Simulation summary

PET-OMat-S (machine-learned potential) run on HfTa2C2 (Immm, no. 71), C_{i}^{0}, relative to the pure elements, supercell of 35 atoms finished: ΔE_f = -1.50 eV
HSE06+D3(BJ) run on ScSbSeTe2 (P1, no. 1), Te_{Sb}^{0} (site 2 of 3), relative to the pure elements, supercell of 30 atoms (remark: doubtful: it includes the strain energy of another functional's geometry) finished: ΔE_f = 1.20 eV
PBEsol run on Cs3Au2I (P4/mmm, no. 123), V_{I}^{0}, relative to the pure elements, supercell of 24 atoms finished: ΔE_f = 3.08 eV
SevenNet-l3i5 (machine-learned potential) run on Y2LuAlO6 (R-3, no. 148), H_{i}^{0}, relative to the pure elements, supercell of 30 atoms finished: ΔE_f = 1.63 eV
SevenNet-l3i5 (machine-learned potential) run on Ba2Sr2Pd (P4/mmm, no. 123), Ar_{i}^{0}, relative to the pure elements, supercell of 30 atoms finished: ΔE_f = -1.06 eV
PET-OMat-S (machine-learned potential) run on VFePt2 (P4/mmm, no. 123), v_{V}^{0}, relative to the pure elements, supercell of 32 atoms finished: ΔE_f = 1.49 eV
MACE-MPA-0 (machine-learned potential) run on ordered GeS0.25Te0.75 (Cm, no. 8), V_{Te}^{0} (site 1 of 4), relative to the pure elements, supercell of 32 atoms finished: ΔE_f = 1.75 eV
PBEsol run on Na2AcYS4 (P2/m, no. 10), V_{S}^{0} (next to 1 Ac, 3 Na and 2 Y), relative to the pure elements, supercell of 32 atoms finished: ΔE_f = 4.64 eV
PBEsol run on Ti4Rh3 (R-3, no. 148), V_{Ti}^{0} (next to 8 Ti), 28-atom simulation cell, Rh-rich chemical potentials finished: ΔE_f = 0.05 eV
PBEsol run on Ta3W5C3N5 (Pm, no. 6), V_{N}^{0} (site 3 of 5), relative to the pure elements, supercell of 32 atoms finished: ΔE_f = 1.69 eV
BEEF-vdW run on LaCu4Ga6 (P-6m2, no. 187), V_{Ga}^{0} (12-fold site), relative to the pure elements, supercell of 33 atoms (remark: doubtful: it includes the strain energy of another functional's geometry) finished: ΔE_f = 0.49 eV
PBEsol run on Mg2HfTiN4 (P2/m), neutral Mg vacancy (site 1 of 2), 32-atom cell, from the pure elements finished: ΔE_f = 5.25 eV
PBEsol run on Cu6ZnGa (P-6m2, no. 187), V_{Cu}^{0} (site 2 of 2), relative to the pure elements, supercell of 24 atoms finished: ΔE_f = 0.91 eV
MACE-MPA-0 (machine-learned potential) run on SrMgAgZn (R3m), neutral Mg-on-Ag antisite, 32-atom cell, from the pure elements finished: ΔE_f = 0.69 eV
PET-OMAD-S (machine-learned potential) run on Pb2CdSnS4 (Pmm2), neutral S vacancy (site 2 of 4), 32-atom cell, from the pure elements finished: ΔE_f = 2.24 eV
PBEsol run on ZrAuZn2 (F-43m, no. 216), H_{i}^{0}, relative to the pure elements, supercell of 32 atoms finished: ΔE_f = 0.65 eV
LDA run on Mg2NiIn8 (P4/mmm, no. 123), B_{i}^{0}, relative to the pure elements, supercell of 33 atoms (remark: doubtful: it includes the strain energy of another functional's geometry) finished: ΔE_f = 1.80 eV
r2SCAN run on K3TiNb2O9 (P-3m1, no. 164), V_{O}^{0} (next to 1 Nb and 1 Ti), relative to the pure elements, supercell of 30 atoms (remark: doubtful) finished: ΔE_f = -0.47 eV
PBEsol run on In3Se2S2 (R3m), neutral S vacancy (site 1 of 2), 28-atom cell, from the pure elements finished: ΔE_f = 1.32 eV
SG4 run on HfSeTe (Cm, no. 8), V_{Hf}^{0} (next to 4 Se and 2 Te), relative to the pure elements, supercell of 27 atoms (remark: doubtful: it includes the strain energy of another functional's geometry) finished: ΔE_f = 5.54 eV
PBEsol run on Sc2FeS4 (I4_1/amd, no. 141), Li_{i}^{0}, relative to the pure elements, supercell of 28 atoms finished: ΔE_f = -1.97 eV
GAM run on Rh2PdZn3 (P4/mmm), neutral H interstitial, 24-atom cell, from the pure elements (remark: doubtful: it includes the strain energy of another functional's geometry) finished: ΔE_f = 0.73 eV
HSE06 run on Sr3Ag8In3 (C2/m, no. 12), In_{Ag}^{0} (6-fold site), relative to the pure elements, supercell of 28 atoms (remark: doubtful: it includes the strain energy of another functional's geometry) finished: ΔE_f = -0.32 eV
LDA run on Cd4Zn4S5Te3 (P3m1), neutral Zn-on-Te antisite (next to 3 Cd and 1 Zn), 48-atom cell, from the pure elements (remark: doubtful: it includes the strain energy of another functional's geometry) finished: ΔE_f = 2.24 eV
r2SCAN+SOC run on BaMo6Te8 (R-3), neutral Mo vacancy, 30-atom cell, from the pure elements (remark: doubtful: it includes the strain energy of another functional's geometry) finished: ΔE_f = 2.01 eV
r2SCAN run on MgZn3SeTe3 (Pmm2), neutral Mg interstitial, 32-atom cell, from the pure elements finished: ΔE_f = 1.12 eV
MS-B86bl run on LaNi3Zn2 (P6/mmm, no. 191), V_{La}^{0}, relative to the pure elements, supercell of 36 atoms (remark: doubtful: it includes the strain energy of another functional's geometry) finished: ΔE_f = 2.09 eV
r2SCAN run on Rh2Pt (P-3m1, no. 164), Pt_{Rh}^{0}, 27-atom simulation cell, Pt-rich chemical potentials finished: ΔE_f = -0.05 eV
PBEsol run on MgAg2AsS4 (I-4, no. 82), V_{As}^{0}, relative to the pure elements, supercell of 32 atoms finished: ΔE_f = 1.98 eV
r2SCAN run on In4AlP2As3 (Imm2, no. 44), As_{In}^{0} (site 3 of 4), relative to the pure elements, supercell of 30 atoms finished: ΔE_f = 2.23 eV
r2SCAN+D3(BJ)-ATM run on CuCd2InSe4 (Cm, no. 8), Cu_{Cd}^{0} (site 1 of 2), relative to the pure elements, supercell of 32 atoms finished: ΔE_f = 1.21 eV
LDA run on La2Ni2Sn (P4/mbm, no. 127), V_{Ni}^{0}, relative to the pure elements, supercell of 30 atoms (remark: doubtful: it includes the strain energy of another functional's geometry) finished: ΔE_f = 0.31 eV